| compound | case | functional | remark | transition level below conduction band (+2/0, after any downhill hop at each charge) [eV] |
|---|---|---|---|---|
| O-site vacancy in an amorphous InGaZnO4 model cooled at 270 K/ps | averaged over sites | HSE06 (relaxed in HSE06) | a learned potential made the glass; not checked against measurements; the RPA puts such levels lower in energy; some of its traps are shallow in r2SCAN, and may ionise in a larger cell | -0.13 |